Relaxed structures from a DFT study of Ba on Zr's site in HfZrO4 (P21)

They can include metastable forms and reference structures, such as a clean host or a free molecule. Learned potentials proposed many of the starting structures, and made any amorphous part.

A periodic cell (BaHf16O64Zr15, charge -2), relaxed in r2SCAN with forces of up to 0.24 eV/Å left:
96
Lattice="-0.0046 0 10.5321 10.0993 0 5.2652 -0.0023 10.1551 5.266" pbc="T T T"
O 2.159 0.245 1.873
Ba 1.288 2.527 2.578
O 5.244 1.294 3.91
O 0.2 6.375 3.855
O 0.001 1.128 4.059
O 7.867 0.729 4.543
O 2.799 0.805 4.521
O 2.873 5.811 4.571
Hf 3.948 2.591 5.118
Hf 1.133 0.023 5.446
Hf 6.216 0.019 5.443
Hf 1.171 5.104 5.452
O 2.176 3.261 5.893
O 2.107 8.166 5.866
O 7.224 3.223 5.972
O 9.785 1.143 6.389
O 4.839 1.266 6.492
O 4.851 6.353 6.474
O 4.879 3.832 6.649
O 2.138 0.689 7.177
O 7.169 0.672 7.205
O 2.14 5.746 7.215
O 7.212 5.788 7.216
Zr 6.24 2.54 7.735
Zr 1.195 2.557 7.745
Zr 1.192 7.639 7.721
Zr 6.233 7.629 7.734
Zr 3.848 0.028 8.073
Zr 3.87 5.102 8.062
Zr 8.933 5.075 8.067
Zr 3.869 10.135 8.098
O 2.974 3.212 8.497
O 7.938 3.22 8.596
O 2.934 8.262 8.597
O 7.928 8.332 8.601
O 0.183 1.28 9.136
O 5.205 1.281 9.132
O 0.174 6.348 9.114
O 5.24 6.364 9.131
O 0.253 3.812 9.293
O 5.275 3.838 9.314
O 0.22 8.84 9.317
O 5.245 8.898 9.336
O 10.087 3.936 9.509
O 2.813 0.764 9.83
O 7.765 0.762 9.819
O 2.851 5.86 9.803
O 7.879 5.859 9.827
Hf 3.899 2.573 10.334
Hf 8.88 2.524 10.414
Hf 3.863 7.617 10.36
Hf 8.917 7.611 10.357
Hf 6.166 0.014 10.714
Hf 1.158 5.108 10.683
Hf 6.227 5.106 10.705
O 2.319 3.464 11.028
O 2.187 8.366 11.214
O 7.237 8.361 11.225
O 7.249 3.319 11.26
O 9.879 6.33 11.731
O 4.881 6.385 11.719
O 4.798 1.298 11.766
O 9.868 1.298 11.809
O 4.916 3.855 11.916
O 9.875 8.829 11.926
O 4.848 8.902 11.933
O 9.945 3.81 11.991
O 7.166 0.71 12.453
O 2.168 5.808 12.457
O 7.21 5.807 12.47
Zr 6.218 2.579 13.03
Zr 1.167 7.65 12.984
Zr 6.226 7.656 12.991
Zr 8.888 0.047 13.346
Zr 3.911 5.14 13.333
Zr 8.927 5.073 13.322
Zr 8.893 10.144 13.332
O 7.997 3.207 13.856
O 3.274 3.365 13.939
O 2.892 8.331 13.861
O 7.933 8.318 13.882
O 5.256 6.395 14.414
O 5.478 3.856 14.598
O 0.161 8.889 14.565
O 5.226 8.912 14.588
O 7.928 5.811 15.118
Hf 8.95 2.559 15.635
Hf 3.863 7.608 15.622
Hf 8.928 7.623 15.628
Hf 6.258 5.097 15.989
Hf 1.13 10.105 15.951
O 7.226 8.349 16.487
O 9.748 3.943 17.029
O 9.92 6.424 17.014
O 4.831 8.875 17.195
O 9.888 8.928 17.183

A periodic cell (BaHf16O64Zr15), relaxed in r2SCAN with forces of up to 0.37 eV/Å left:
96
Lattice="-0.0046 0 10.5321 10.0993 0 5.2652 -0.0023 10.1551 5.266" pbc="T T T"
O 2.263 0.115 1.863
Ba 1.112 2.205 2.733
O 3.113 3.295 3.409
O 5.247 1.292 3.924
O 0.208 6.398 3.962
O 0.003 3.931 4.255
O 7.794 0.749 4.519
O 2.812 0.803 4.496
O 2.877 5.801 4.601
Hf 3.918 2.625 5.124
Hf 6.163 0.065 5.474
Hf 1.159 5.129 5.506
O 0.171 1.435 5.777
O 2.225 3.366 5.946
O 7.21 3.21 5.991
O 2.224 7.937 6.018
O 4.761 1.284 6.508
O 4.892 6.317 6.513
O 9.238 1.217 6.631
O 4.872 3.827 6.705
O 2.175 0.682 7.24
O 6.988 0.692 7.275
O 2.082 5.705 7.325
O 7.22 5.779 7.265
Zr 1.197 2.579 7.644
Zr 6.217 2.586 7.765
Zr 6.224 7.556 7.78
Zr 1.217 7.654 7.834
Zr 3.923 0.081 8.127
Zr 3.816 5.054 8.119
Zr 8.968 5.07 8.093
Zr 3.948 10.107 8.108
O 2.929 3.209 8.598
O 7.899 3.28 8.653
O 2.917 8.291 8.737
O 7.848 8.296 8.768
O 5.271 1.297 9.209
O 5.219 6.346 9.168
O 0.207 6.465 9.247
O 0.272 3.856 9.304
O 0.14 9.105 9.31
O 5.243 3.838 9.374
O 5.272 8.874 9.391
O 7.975 0.726 9.712
O 2.862 0.857 9.843
O 2.857 5.819 9.891
O 7.88 5.884 9.894
Hf 3.869 2.608 10.42
Hf 8.783 2.629 10.43
Hf 3.896 7.559 10.405
Hf 8.939 7.615 10.432
Hf 6.253 0.058 10.708
Hf 6.229 5.101 10.732
Hf 1.16 5.046 10.797
Hf 1.359 10.036 10.783
O 0.306 1.258 11.003
O 7.201 3.359 11.308
O 2.319 3.456 11.265
O 2.261 8.279 11.377
O 7.422 8.57 11.497
O 4.854 1.273 11.792
O 4.882 6.349 11.766
O 9.879 6.378 11.836
O 10.021 8.876 11.923
O 4.911 3.836 11.977
O 9.856 3.828 12.009
O 4.842 8.873 11.971
O 7.31 0.912 12.313
O 7.221 5.838 12.488
O 2.139 5.859 12.549
Zr 6.152 7.563 13.026
Zr 6.204 2.616 13.072
Zr 1.162 7.649 13.085
Zr 8.579 9.786 13.161
Zr 3.81 5.031 13.36
Zr 8.952 5.155 13.404
O 9.891 1.442 13.811
O 7.878 3.408 13.93
O 7.873 8.114 14.023
O 2.736 8.566 14.165
O 5.227 6.34 14.425
O 0.108 8.92 14.604
O 5.267 8.893 14.611
O 5.337 3.844 14.653
O 7.963 5.83 15.23
Hf 8.923 2.563 15.51
Hf 3.982 7.515 15.661
Hf 8.978 7.668 15.739
Hf 1.542 9.725 15.855
Hf 6.308 5.027 16.018
O 7.354 8.496 16.658
O 9.757 3.91 17.083
O 9.903 6.444 17.126
O 4.907 8.855 17.207
O 9.967 8.969 17.242
Zr 8.731 10.053 18.595

A periodic cell (BaHf16O64Zr15, charge +2), relaxed in r2SCAN with forces of up to 0.44 eV/Å left:
96
Lattice="-0.0046 0 10.5321 10.0993 0 5.2652 -0.0023 10.1551 5.266" pbc="T T T"
O 2.152 0.368 1.828
Ba 1.694 2.686 2.824
O 3.925 3.493 3.896
O 0.157 6.384 3.869
O 5.21 1.259 3.981
O 0.084 1.204 4.059
O 0.004 3.952 4.233
O 2.751 0.717 4.446
O 7.937 0.727 4.547
Hf 3.674 2.189 5.542
Hf 1.13 5.191 5.462
O 2.055 3.321 5.848
O 7.178 3.266 5.937
O 2.106 8.197 5.852
O 4.822 6.312 6.456
O 4.974 1.16 6.609
O 4.833 3.747 6.625
O 9.753 2.079 6.69
O 2.376 0.939 6.963
O 7.291 0.706 7.166
O 7.168 5.746 7.201
O 2.115 5.8 7.196
Zr 6.226 7.607 7.733
Zr 1.153 7.706 7.729
Zr 6.272 2.538 7.751
Zr 1.118 2.599 7.754
Zr 3.851 5.096 8.017
Zr 3.891 10.097 8.055
Zr 8.881 0.023 8.204
Zr 8.881 5.06 8.158
O 2.903 3.243 8.474
O 2.913 8.261 8.574
O 7.924 8.331 8.596
O 7.916 3.246 8.654
O 5.266 1.253 9.148
O 5.219 6.34 9.114
O 0.177 6.367 9.108
O 0.195 1.271 9.188
O 0.127 3.833 9.29
O 5.236 3.82 9.282
O 0.2 8.852 9.329
O 5.256 8.875 9.306
O 2.87 0.739 9.728
O 2.855 5.836 9.801
O 7.86 5.872 9.819
O 7.826 0.74 9.887
Hf 3.887 2.558 10.278
Hf 3.87 7.626 10.324
Hf 8.921 7.675 10.33
Hf 8.909 2.545 10.419
Hf 1.234 5.04 10.611
Hf 6.205 5.071 10.67
Hf 1.093 10.128 10.711
Hf 6.261 10.136 10.692
O 2.235 3.34 10.999
O 7.177 3.261 11.219
O 2.201 8.363 11.235
O 7.256 8.358 11.225
O 4.777 1.257 11.737
O 4.863 6.381 11.701
O 9.9 1.252 11.85
O 9.848 6.469 11.755
O 4.784 3.821 11.904
O 4.876 8.863 11.901
O 9.88 9.149 11.869
O 9.854 3.843 11.988
O 2.153 5.715 12.43
O 7.165 5.805 12.433
O 7.149 0.651 12.479
Zr 6.171 2.473 12.921
Zr 1.178 7.565 12.98
Zr 6.276 7.652 12.97
Zr 3.946 5.29 13.242
Zr 8.885 5.147 13.306
Zr 3.926 10.117 13.35
O 7.817 3.309 13.814
O 2.876 8.326 13.843
O 7.962 8.321 13.902
O 5.362 3.828 14.42
O 5.246 6.387 14.406
O 0.198 8.881 14.519
O 5.233 8.877 14.577
O 2.798 5.839 15.005
O 7.879 5.79 15.102
Hf 8.785 2.575 15.447
Hf 3.867 7.575 15.612
Hf 8.923 7.547 15.651
Hf 1.295 10.048 15.882
Hf 6.232 5.075 16.037
Hf 6.182 10.119 15.975
O 7.227 8.303 16.488
O 9.88 6.183 17.005
O 9.757 3.603 17.158
O 4.827 8.837 17.17
O 9.902 8.824 17.18
Zr 8.914 10.136 18.594

A periodic cell (BaHf16O64Zr15, charge +4), relaxed in r2SCAN with forces of up to 0.41 eV/Å left:
96
Lattice="-0.0046 0 10.5321 10.0993 0 5.2652 -0.0023 10.1551 5.266" pbc="T T T"
Ba 1.559 2.732 2.663
O 0.112 6.388 3.83
O 3.866 3.528 3.854
O 0.106 1.277 4.046
O 5.283 1.284 3.955
O 0.025 3.978 4.245
O 2.74 0.817 4.346
O 7.994 0.754 4.584
Hf 1.104 0.04 5.418
Hf 3.682 2.246 5.5
Hf 1.119 5.215 5.462
O 2.11 3.4 5.944
O 7.25 3.318 5.976
O 2.073 8.178 5.98
O 5.033 1.206 6.51
O 9.868 1.277 6.512
O 4.79 6.312 6.486
O 4.808 3.74 6.666
O 2.471 1.036 6.943
O 7.233 0.701 7.2
O 7.157 5.757 7.211
O 2.099 5.752 7.252
Zr 6.324 2.565 7.707
Zr 1.128 2.651 7.748
Zr 1.163 7.645 7.744
Zr 6.249 7.589 7.776
Zr 8.951 0.115 8.097
Zr 8.913 5.035 8.062
Zr 3.831 5.081 8.073
Zr 4.062 10.139 8.134
O 8.008 3.208 8.592
O 2.862 8.421 8.63
O 7.895 8.396 8.61
O 2.845 3.223 8.873
O 0.256 1.297 9.144
O 5.146 1.29 9.144
O 0.077 6.408 9.13
O 5.139 6.366 9.133
O 5.359 3.867 9.242
O 0.217 3.861 9.319
O 0.209 8.92 9.319
O 5.261 8.886 9.339
O 7.825 0.788 9.85
O 2.771 5.864 9.836
O 7.811 5.886 9.788
Hf 4.158 2.602 10.319
Hf 3.817 7.636 10.33
Hf 8.876 7.606 10.34
Hf 8.912 2.573 10.421
Hf 0.975 5.287 10.602
Hf 6.203 5.154 10.685
Hf 6.362 10.137 10.673
O 2.392 1.573 10.95
O 7.146 3.314 11.226
O 7.24 8.328 11.238
O 2.215 8.43 11.344
O 4.907 1.262 11.743
O 4.825 6.41 11.731
O 9.963 1.315 11.834
O 9.818 6.381 11.752
O 4.644 3.844 11.87
O 4.888 8.855 11.897
O 9.871 8.918 11.933
O 9.834 3.833 12.003
O 2.432 0.563 12.059
O 2.079 5.722 12.398
O 7.213 0.719 12.463
O 7.125 5.779 12.47
Zr 6.27 2.52 12.964
Zr 1 7.632 12.954
Zr 6.279 7.652 13.024
Zr 4.045 10.145 13.168
Zr 8.914 0.069 13.34
Zr 8.834 5.101 13.324
Zr 3.878 5.352 13.268
O 7.9 3.264 13.922
O 7.928 8.407 13.879
O 2.778 8.499 13.971
O 5.312 3.863 14.406
O 5.187 6.435 14.442
O 0.132 8.877 14.531
O 5.226 8.914 14.563
O 2.682 9.806 14.703
O 2.746 5.965 14.981
O 7.825 5.876 15.101
Hf 8.846 7.704 15.587
Hf 8.987 2.588 15.688
Hf 3.864 7.642 15.731
Hf 6.223 5.104 16.039
Hf 0.955 10.087 15.957
Hf 6.24 10.111 15.965
O 7.19 8.341 16.513
O 9.919 3.964 17.046
O 9.819 6.48 16.996
O 4.851 8.851 17.221
O 9.871 8.963 17.157

A periodic cell (BaHf16O64Zr15, charge -1, atomic moments summing to 0.9 μB), relaxed in r2SCAN with forces of up to 0.25 eV/Å left:
96
Lattice="-0.0046 0 10.5321 10.0993 0 5.2652 -0.0023 10.1551 5.266" pbc="T T T"
O 2.159 0.254 1.887
Ba 1.339 2.564 2.608
O 5.258 1.272 3.921
O 0.2 6.387 3.854
O 0.017 1.157 4.048
O 2.804 0.797 4.523
O 2.876 5.764 4.536
O 7.895 0.728 4.556
Hf 3.934 2.516 5.209
Hf 1.122 0.025 5.44
Hf 6.233 0.008 5.436
Hf 1.153 5.125 5.451
O 2.164 3.257 5.842
O 7.194 3.245 5.943
O 2.102 8.162 5.856
O 9.831 1.198 6.42
O 4.852 1.245 6.508
O 4.844 6.343 6.465
O 4.868 3.816 6.664
O 2.143 0.702 7.168
O 7.185 0.686 7.194
O 2.135 5.749 7.204
O 7.198 5.786 7.199
Zr 6.245 2.538 7.748
Zr 1.177 2.558 7.74
Zr 6.232 7.63 7.732
Zr 1.183 7.651 7.715
Zr 3.842 0.005 8.075
Zr 8.909 0.015 8.068
Zr 3.86 5.104 8.063
Zr 8.934 5.081 8.059
Zr 3.877 10.124 8.085
O 2.956 3.212 8.485
O 7.936 3.23 8.585
O 2.933 8.256 8.587
O 7.929 8.339 8.594
O 0.177 1.295 9.135
O 5.204 1.27 9.125
O 0.167 6.354 9.11
O 5.236 6.358 9.127
O 0.219 3.817 9.287
O 5.268 3.831 9.311
O 0.215 8.854 9.31
O 5.245 8.892 9.327
O 10.087 3.951 9.497
O 2.817 0.749 9.826
O 7.778 0.759 9.822
O 2.848 5.855 9.807
O 7.881 5.864 9.812
Hf 3.893 2.569 10.315
Hf 3.856 7.625 10.345
Hf 8.92 7.624 10.347
Hf 8.886 2.534 10.401
Hf 6.171 0.004 10.705
Hf 1.146 5.101 10.665
Hf 6.231 5.107 10.689
O 2.308 3.45 11.022
O 7.239 3.308 11.246
O 2.183 8.367 11.213
O 7.236 8.355 11.219
O 9.868 6.348 11.734
O 4.87 6.396 11.713
O 4.796 1.301 11.755
O 9.862 1.301 11.806
O 4.917 3.875 11.908
O 4.855 8.901 11.928
O 9.87 8.853 11.913
O 9.934 3.816 11.985
O 7.157 0.709 12.456
O 2.149 5.783 12.458
O 7.197 5.811 12.458
Zr 6.208 2.554 13.002
Zr 1.151 7.659 12.978
Zr 6.243 7.666 12.987
Zr 8.889 0.049 13.341
Zr 8.911 5.085 13.318
Zr 3.918 5.225 13.262
O 2.899 8.299 13.845
O 7.934 3.242 13.873
O 3.436 3.277 13.877
O 7.937 8.334 13.876
O 5.256 6.378 14.398
O 5.345 3.81 14.605
O 0.17 8.906 14.554
O 5.221 8.897 14.591
O 7.907 5.822 15.11
Hf 8.944 2.565 15.642
Hf 3.853 7.593 15.618
Hf 8.922 7.63 15.62
Hf 6.254 5.098 16
Hf 1.135 10.12 15.962
O 7.223 8.347 16.486
O 9.754 3.935 17.037
O 9.916 6.424 17.007
O 4.83 8.869 17.187
O 9.884 8.931 17.175

A periodic cell (BaHf16O64Zr15, charge +1, atomic moments summing to 0.9 μB), relaxed in r2SCAN with forces of up to 0.41 eV/Å left:
96
Lattice="-0.0046 0 10.5321 10.0993 0 5.2652 -0.0023 10.1551 5.266" pbc="T T T"
O 2.249 0.36 1.829
Ba 1.553 2.656 2.648
O 3.833 3.464 3.861
O 0.162 6.392 3.851
O 0.091 1.243 4.018
O 5.215 1.265 3.988
O 0.027 3.951 4.208
O 2.74 0.739 4.432
O 2.807 5.837 4.493
O 7.923 0.735 4.56
Hf 1.081 0.008 5.428
Hf 1.126 5.174 5.449
Hf 3.661 2.176 5.518
O 2.063 3.328 5.905
O 2.114 8.194 5.878
O 7.193 3.265 5.96
O 9.911 1.253 6.438
O 4.827 6.305 6.469
O 4.955 1.159 6.608
O 4.802 3.735 6.677
O 2.372 0.967 6.969
O 7.266 0.719 7.177
O 2.121 5.763 7.204
O 7.175 5.752 7.202
Zr 6.275 2.536 7.743
Zr 1.056 2.603 7.725
Zr 1.184 7.657 7.712
Zr 6.244 7.607 7.752
Zr 8.969 0.063 8.05
Zr 3.857 5.13 8.059
Zr 8.939 5.068 8.06
Zr 3.923 10.089 8.066
O 2.87 3.246 8.598
O 7.945 3.241 8.609
O 2.931 8.262 8.589
O 7.938 8.337 8.602
O 0.198 1.298 9.126
O 5.259 1.251 9.145
O 5.216 6.343 9.131
O 0.134 6.376 9.111
O 0.152 3.841 9.278
O 5.252 3.813 9.3
O 0.217 8.886 9.306
O 5.269 8.867 9.33
O 2.841 0.718 9.755
O 7.856 0.738 9.844
O 2.816 5.859 9.811
O 7.853 5.856 9.824
Hf 4 2.49 10.307
Hf 3.853 7.632 10.345
Hf 8.926 7.632 10.348
Hf 8.891 2.554 10.383
Hf 1.071 5.166 10.624
Hf 6.219 5.085 10.681
Hf 6.276 10.138 10.699
O 2.229 3.355 10.823
O 7.168 3.262 11.234
O 7.255 8.346 11.229
O 2.198 8.409 11.247
O 4.838 1.241 11.746
O 4.849 6.37 11.708
O 9.845 6.371 11.748
O 9.891 1.293 11.813
O 4.742 3.791 11.923
O 4.875 8.861 11.924
O 9.895 8.889 11.91
O 9.815 3.828 11.972
O 2.116 5.694 12.429
O 7.171 0.673 12.474
O 7.14 5.778 12.46
Zr 6.22 2.483 12.98
Zr 1.145 7.636 12.991
Zr 6.266 7.66 12.993
Zr 8.849 5.108 13.333
Zr 3.915 5.303 13.258
Zr 8.907 0.025 13.36
Zr 3.887 10.107 13.372
O 2.907 8.283 13.829
O 7.848 3.276 13.915
O 7.946 8.355 13.868
O 5.273 3.822 14.444
O 5.243 6.386 14.417
O 0.195 8.908 14.551
O 5.232 8.887 14.595
O 7.862 5.841 15.119
Hf 3.849 7.594 15.634
Hf 8.908 7.649 15.609
Hf 8.945 2.561 15.677
Hf 6.241 5.072 16.04
Hf 1.16 10.14 15.974
Hf 6.233 10.117 15.966
O 7.235 8.33 16.502
O 9.895 6.439 17
O 9.805 3.929 17.058
O 4.859 8.831 17.189
O 9.906 8.936 17.183

A periodic cell (BaHf16O64Zr15, charge +3, atomic moments summing to 0.9 μB), relaxed in r2SCAN with forces of up to 0.39 eV/Å left:
96
Lattice="-0.0046 0 10.5321 10.0993 0 5.2652 -0.0023 10.1551 5.266" pbc="T T T"
Ba 1.565 2.596 2.612
O 3.794 3.471 3.858
O 0.176 6.393 3.866
O 0.082 1.22 3.982
O 5.228 1.271 4.053
O 0.081 3.923 4.169
O 2.709 0.756 4.297
O 7.944 0.71 4.566
Hf 1.079 0.011 5.424
Hf 1.129 5.174 5.441
Hf 6.302 0.004 5.478
Hf 3.668 2.174 5.522
O 2.084 3.356 5.924
O 7.176 3.241 5.969
O 2.276 8.613 6.04
O 9.956 1.268 6.419
O 4.873 6.295 6.463
O 4.95 1.163 6.642
O 4.786 3.728 6.676
O 2.383 0.974 6.908
O 2.23 9.817 6.932
O 2.171 5.898 7.149
O 7.277 0.733 7.189
O 7.2 5.733 7.194
Zr 1.046 2.623 7.687
Zr 6.257 2.546 7.768
Zr 6.281 7.557 7.751
Zr 1.146 7.671 7.79
Zr 8.952 0.037 8.045
Zr 3.85 5.15 8.055
Zr 8.965 5.057 8.061
Zr 4.064 10.025 8.176
O 7.945 3.249 8.611
O 2.845 3.283 8.597
O 2.971 8.217 8.641
O 7.947 8.32 8.59
O 0.128 1.31 9.053
O 5.223 6.339 9.139
O 0.146 6.374 9.115
O 5.228 1.247 9.186
O 0.138 3.838 9.259
O 5.249 3.815 9.292
O 0.226 8.875 9.313
O 5.306 8.865 9.347
O 2.763 0.785 9.759
O 2.819 5.835 9.823
O 7.867 5.842 9.824
O 7.845 0.73 9.851
Hf 3.979 2.521 10.308
Hf 8.889 2.552 10.352
Hf 3.854 7.601 10.378
Hf 8.908 7.614 10.351
Hf 0.995 0.073 10.51
Hf 1.07 5.142 10.626
Hf 6.222 5.077 10.675
O 2.205 3.341 10.832
O 7.156 3.236 11.235
O 7.251 8.35 11.23
O 2.217 8.422 11.281
O 4.862 6.362 11.729
O 4.702 1.239 11.819
O 9.882 1.294 11.779
O 9.885 6.391 11.756
O 4.741 3.807 11.916
O 9.807 3.843 11.945
O 4.867 8.863 11.948
O 9.902 8.888 11.861
O 2.118 5.694 12.442
O 7.154 5.783 12.446
O 7.092 0.686 12.493
Zr 6.186 2.525 12.974
Zr 1.152 7.626 12.978
Zr 6.287 7.659 12.978
Zr 8.839 0.012 13.296
Zr 8.848 5.113 13.328
Zr 3.91 5.308 13.262
Zr 3.871 10.113 13.389
O 7.808 3.302 13.93
O 2.862 8.335 13.938
O 7.974 8.338 13.858
O 5.232 3.84 14.447
O 5.256 6.402 14.423
O 0.17 8.899 14.52
O 5.255 8.895 14.593
O 7.872 5.84 15.121
O 2.798 5.943 15.057
Hf 3.991 7.587 15.617
Hf 8.899 7.642 15.624
Hf 8.913 2.583 15.661
Hf 6.266 5.04 16.038
Hf 6.22 10.141 15.978
O 7.245 8.358 16.504
O 9.798 3.919 17.049
O 9.905 6.432 17.004
O 4.89 8.813 17.204
O 9.913 8.937 17.173

A periodic cell (BaHf16O64Zr15), relaxed in r2SCAN with forces of up to 0.45 eV/Å left:
96
Lattice="-0.0046 0 10.5321 10.0993 0 5.2652 -0.0023 10.1551 5.266" pbc="T T T"
O 2.245 0.357 1.829
Ba 1.561 2.663 2.704
O 0.163 6.395 3.85
O 3.876 3.486 3.875
O 0.07 1.216 4.033
O 5.215 1.27 3.99
O 2.744 0.735 4.431
O 2.806 5.835 4.49
O 7.924 0.726 4.566
Hf 1.076 0.006 5.431
Hf 1.122 5.167 5.443
Hf 3.664 2.182 5.518
O 2.046 3.307 5.825
O 2.107 8.189 5.883
O 7.211 3.259 5.966
O 9.9 1.243 6.452
O 4.824 6.309 6.461
O 4.952 1.163 6.611
O 4.847 3.753 6.633
O 2.361 0.936 6.955
O 7.256 0.712 7.183
O 2.115 5.748 7.195
O 7.174 5.756 7.201
Zr 1.118 2.609 7.747
Zr 1.176 7.639 7.723
Zr 6.239 7.609 7.744
Zr 6.261 2.535 7.757
Zr 3.85 5.09 8.046
Zr 8.957 0.052 8.06
Zr 8.935 5.064 8.058
Zr 3.925 10.1 8.058
O 2.934 3.219 8.455
O 7.93 3.236 8.616
O 2.924 8.268 8.58
O 7.933 8.338 8.596
O 0.2 1.298 9.128
O 5.239 1.252 9.149
O 5.216 6.341 9.119
O 0.14 6.353 9.112
O 0.172 3.826 9.291
O 5.241 3.817 9.308
O 0.213 8.867 9.31
O 5.266 8.871 9.326
O 10.092 3.961 9.481
O 2.81 0.739 9.75
O 7.832 0.744 9.846
O 2.823 5.864 9.797
O 7.85 5.865 9.82
Hf 3.874 2.546 10.294
Hf 3.847 7.628 10.33
Hf 8.922 7.631 10.345
Hf 8.899 2.546 10.394
Hf 1.13 5.093 10.658
Hf 6.214 5.084 10.68
Hf 6.271 10.142 10.701
O 2.266 3.41 10.984
O 7.199 3.276 11.24
O 2.194 8.406 11.239
O 7.252 8.35 11.226
O 4.813 1.271 11.738
O 4.857 6.383 11.698
O 9.84 6.366 11.743
O 9.892 1.292 11.823
O 4.807 3.825 11.931
O 4.869 8.868 11.926
O 9.892 8.881 11.919
O 9.853 3.826 11.986
O 2.134 5.769 12.442
O 7.158 0.668 12.471
O 7.154 5.787 12.46
Zr 6.218 2.493 12.96
Zr 1.142 7.643 12.986
Zr 6.266 7.66 12.989
Zr 3.917 5.296 13.234
Zr 8.864 5.092 13.334
Zr 8.905 0.037 13.361
Zr 3.884 10.125 13.376
O 2.892 8.309 13.841
O 7.868 3.255 13.909
O 7.942 8.348 13.87
O 5.323 3.822 14.439
O 5.231 6.384 14.401
O 0.183 8.912 14.556
O 5.225 8.886 14.594
O 7.865 5.827 15.116
Hf 3.84 7.588 15.628
Hf 8.909 7.624 15.612
Hf 8.957 2.562 15.683
Hf 6.238 5.065 16.043
Hf 1.144 10.147 15.983
Hf 6.203 10.136 15.96
O 7.228 8.325 16.491
O 9.903 6.424 17.002
O 9.793 3.921 17.08
O 4.85 8.839 17.184
O 9.896 8.934 17.182

A periodic cell (BaHf16O64Zr15, charge +2), relaxed in r2SCAN with forces of up to 0.42 eV/Å left:
96
Lattice="-0.0046 0 10.5321 10.0993 0 5.2652 -0.0023 10.1551 5.266" pbc="T T T"
Ba 1.568 2.603 2.667
O 3.823 3.475 3.855
O 0.18 6.397 3.867
O 0.059 1.195 4.005
O 5.231 1.275 4.055
O 0.047 3.934 4.179
O 2.715 0.745 4.3
O 7.947 0.702 4.572
Hf 1.073 0.009 5.429
Hf 1.126 5.17 5.438
Hf 6.296 0.007 5.479
Hf 3.672 2.181 5.526
O 2.065 3.334 5.846
O 7.189 3.232 5.976
O 2.27 8.613 6.038
O 9.944 1.264 6.437
O 4.875 6.297 6.455
O 4.948 1.167 6.646
O 4.826 3.742 6.627
O 2.379 0.951 6.897
O 2.227 9.819 6.929
O 2.168 5.889 7.141
O 7.266 0.723 7.196
O 7.2 5.736 7.192
Zr 1.111 2.63 7.711
Zr 6.277 7.561 7.742
Zr 6.242 2.544 7.782
Zr 1.14 7.657 7.796
Zr 3.841 5.108 8.039
Zr 8.943 0.03 8.056
Zr 8.962 5.057 8.06
Zr 4.064 10.037 8.166
O 2.903 3.264 8.462
O 7.931 3.244 8.618
O 2.967 8.219 8.633
O 7.944 8.321 8.584
O 0.129 1.315 9.056
O 5.225 6.337 9.128
O 0.155 6.356 9.116
O 5.203 1.252 9.192
O 0.155 3.824 9.273
O 5.241 3.819 9.294
O 0.224 8.86 9.318
O 5.302 8.87 9.34
O 2.732 0.799 9.749
O 2.831 5.83 9.816
O 7.866 5.85 9.822
O 7.818 0.74 9.85
Hf 3.858 2.578 10.29
Hf 8.906 7.614 10.346
Hf 8.894 2.549 10.366
Hf 3.85 7.596 10.365
Hf 0.981 0.082 10.523
Hf 6.192 0.004 10.707
Hf 1.125 5.073 10.659
Hf 6.217 5.077 10.671
O 2.226 3.378 10.989
O 7.179 3.248 11.241
O 7.248 8.352 11.225
O 2.215 8.417 11.275
O 4.87 6.373 11.721
O 4.679 1.262 11.817
O 9.882 1.292 11.79
O 9.881 6.39 11.752
O 4.788 3.836 11.914
O 4.864 8.869 11.947
O 9.896 8.883 11.866
O 9.841 3.842 11.961
O 7.167 5.789 12.446
O 7.084 0.687 12.49
O 2.134 5.751 12.457
Zr 6.181 2.534 12.957
Zr 1.152 7.631 12.974
Zr 6.287 7.659 12.972
Zr 3.917 5.304 13.243
Zr 8.839 0.023 13.297
Zr 8.863 5.101 13.334
Zr 3.869 10.127 13.393
O 7.817 3.293 13.93
O 2.859 8.344 13.944
O 7.973 8.331 13.859
O 5.261 3.844 14.435
O 5.252 6.402 14.411
O 0.163 8.907 14.524
O 5.251 8.895 14.59
O 7.876 5.829 15.12
O 2.804 5.935 15.059
Hf 3.986 7.582 15.613
Hf 8.903 7.619 15.628
Hf 8.926 2.584 15.67
Hf 6.265 5.029 16.04
O 7.242 8.357 16.493
O 9.916 6.42 17.008
O 9.777 3.914 17.066
O 4.88 8.818 17.198
O 9.906 8.934 17.173
